First-principles data

We ran DD-r2SCAN on a lutetium-for-hafnium substitution adjacent to a lutetium-for-hafnium substitution (Lu$_{Hf}$–Lu$_{Hf}$) in baddeleyite-type HfO$_2$ (M$_{tot}$ = 0 μ_B at q = 0, M$_{tot}$ = 1 μ_B at q = -1, metastable state at q = -1) (remark: one charge is never the lowest (negative U); one vibration describes it poorly; from an extrapolated curve; such values missed their lab check) and found that its Huang–Rhys factor on the q = 0 potential energy surface, starting from the q = -1 structure is 49.

When the reaction Ni(Me-amd)2* → Ni(CH3NC(CH3)NCH2)(Me-amd)* + H* on Ni/Si-terminated NiSi(111) precovered with 3.9 CH3 per nm² (1.54 nm² cell, Me-amd: N,N'-dimethylacetamidinate) is calculated with harmonic transition-state theory on r2SCAN+rVV10//rev-vdW-DF2 (remark: the same calculation in rev-vdW-DF2 missed its lab check on clean surfaces' barriers; the layer rearranges into a higher form than its reference, and a lower one may exist; may be too fast, as any rise to the separated fragments isn't counted), the log10 of the forward rate constant in s⁻¹ at 200 °C is 4.7, the log10 of the forward rate constant in s⁻¹ at 300 °C is 6.0, the log10 of the forward rate constant in s⁻¹ at 400 °C is 7.0 and the log10 of the probability of reaction per impinging gas molecule at 300 °C, provided the layer does not block it is 0.0.

When Mn on Ni's site in Ni3Si (space group Pm-3m) (rich limits set by the pure elements or spontaneous vacancies, ignoring other compounds) is calculated with PBEsol on r2SCAN geometries (remark: not checked against measurements), the dissolution energy of Mn from bulk Mn (Ni-rich) is 0.57 eV and the dissolution energy of Mn from bulk Mn (Si-rich) is -0.14 eV.

When Se-substituted 2H-MoS$_2$ (P63/mmc, 1% of S replaced, N_Se = 3.7×10²⁰ cm⁻³) (layered crystal in bulk form, neutral dopant superlattice, r2SCAN+rVV10 cell parameters of the undoped host, SOC excluded) is calculated with LAK on r2SCAN+rVV10 geometries (remark: the same calculation in HSE06 missed its lab check), the calculated energy gap change due to doping, between the band edges of host character is -0.003 eV.